Simulation summary

TiW(100) surface (Cmmm), t_film = 9.4 Å / r²SCAN / mean distance to the nearest neighbour 2.668 Å / distance between the film's outermost nuclei 7.818 Å / shortest distance between two atoms 2.599 Å